First-principles data

[r2SCAN+rVV10 shifted to the HSE06 gap] triclinic CuSb6O8(SO4)2 in P-1: onset of direct absorption at 1 per μm = 2.94 eV, theoretical onset above band gap = 0.03 eV, onset of direct absorption at 10 per μm = 5.74 eV, direct absorption at 589 nm = 0.00 per μm, efficiency of an ideal solar cell 0.5 μm thick by direct absorption = 5.3 %
[r2SCAN+rVV10] orthorhombic RbKPtSe2 (rubidium potassium platinum selenide) in Imm2: hole mass (along a) = 0.82 m_e, hole mass (along b) = 1.5 m_e, hole mass (along c) = 36 m_e
[r²SCAN] ZrTi2Nb in P4/mmm: net magnetic moment = 0.00 μB/atom
[r²SCAN] orthorhombic SrLu2O4 (strontium lutetium oxide) in Cmcm: shear modulus = 73.8 GPa, Young's modulus = 188 GPa, Poisson ratio = 0.27, density = 8.45 g/cm³, hydrostatic bulk modulus = 139 GPa, universal anisotropy index = 0.50
[r²SCAN] CaAu4Ga2Al in R-3m: theoretical band gap with spin-orbit coupling = 0.00 eV
[r²SCAN] CaCeReH6 in F-43m: mean electron effective mass = 40.00 m_e
[r2SCAN+rVV10] monoclinic ordered GeTe0.8Se0.2 in C2/m: mean Bader charge (Ge) = 0.48 e, mean Bader charge (Te) = -0.42 e, mean Bader charge (Se) = -0.68 e
[r2SCAN+rVV10] triclinic C26H22N2O10S2 in P-1: energy above hull = 207 meV/atom, cohesive energy = 5.11 eV/atom, density = 1.65 g/cm³
[r²SCAN] orthorhombic Mn-Fe-Ga compound MnFe2Ga3 in Cmmm: field gradient Vzz (Mn) = 4.97 ×10²¹ V/m², field gradient's asymmetry (Mn) = 0.01, quadrupole coupling size (Mn) = 39.7 MHz, highest NQR line (Mn) = 11.9 MHz, field gradient Vzz (Fe) = 2.16 ×10²¹ V/m², field gradient's asymmetry (Fe) = 0.23
[r²SCAN] MnCo2Zn2 in R-3m: plasma frequency = 5.90 eV, rms Fermi velocity = 5.92 ×10⁵ m/s, resistivity times mean free path = 9.92 ×10⁻¹⁶ Ω m², lowest plasma frequency = 5.52 eV, highest plasma frequency = 6.07 eV, resistivity times mean free path along best axis = 8.68 ×10⁻¹⁶ Ω m²
[r2SCAN+rVV10 shifted to the HSE06 gap] orthorhombic RbLiThTe3 (rubidium lithium thorium telluride) in Cmcm: theoretical onset above band gap = 0.25 eV, onset of direct absorption at 10 per μm = 2.79 eV, direct absorption at 589 nm = 0.00 per μm, efficiency of an ideal solar cell 0.5 μm thick by direct absorption = 11.3 %
[HSE] orthorhombic ordered CsK0.5Na0.5S in Ibam: theoretical band gap = 3.52 eV